Computed values

When a (11-3)-oriented AlCa3O12Ti3Y surface in Pc is calculated with r2SCAN meta-GGA, the surface energy is 1.40 J/m2.

When the (311) surface of Be4Ge5As6Po in F-43m is calculated with r2SCAN meta-GGA, the surface energy is 0.92 J/m2.

We ran r²SCAN+rVV10 on a (101)-oriented Ba5Bi2O2 surface in P4/mmm and found that its surface energy is 0.60 J/m2.

When a (110)-oriented surface of palladium(II) disulfate (PdS2O7) in P-4n2 is calculated with r²SCAN+rVV10 (remark: perhaps lowered by a distortion), the surface energy is 0.40 J/m2.

We ran r2SCAN meta-GGA on the (11-3) surface of LiNd2OsO6 in P21/c and found that its surface energy is 1.29 J/m2.

When a (13-1)-oriented surface of mohite (dicopper tin trisulfide) is calculated with r²SCAN+rVV10, the surface energy is 0.51 J/m2.

When a (021)-oriented C2CuF12Fe2O4Sn surface in C2/c is calculated with r²SCAN+rVV10 (remark: may be polar), the surface energy is 0.55 J/m2.

We ran r²SCAN+rVV10 on a (20-1)-oriented In4Mg3Te9 surface in C2 and found that its surface energy is 0.46 J/m2.